formula  case  theory  remark  result
amorphous In-Ga-Zn oxide (In:Ga:Zn = 2:1:2)  Zn atom (bonded to 4 O; to 5 O without the defect; 3.62 Å from the defect) at an O vacancy (charge +2; the missing O was bonded to 2 In and 1 Zn; nearest metals In at 1.7 Å, In at 2.4 Å, Zn at 2.8 Å, Ga at 3.1 Å and Zn at 3.5 Å)  DFT-r2SCAN  not checked against measurements; a learned potential made the glass; without the cell's charged background, about 0.2 eV higher per unit of positive charge; with the core hole its sign may differ  initial-state Zn 1s core-level shift (CLS) from the mean Zn binding energy in the defect-free film 0.38 eV; Zn 1s binding energy shift in the initial-state approximation, relative to the same atom without the defect 0.07 eV
antipolar Pbca-ZrO2 with 6.25% of the host cations replaced by lanthanum and 1.56% of the oxygen sites left vacant to compensate  ε_xx = ε_yy = 0% referred to the polar phase's (001) plane, this phase's own lowest-energy orientation, one SQS realization, Zr30La2O63  DFT-r2SCAN  not checked against measurements  film energy relative to the polar orthorhombic phase (Pca2_1) film -1.1 meV per formula unit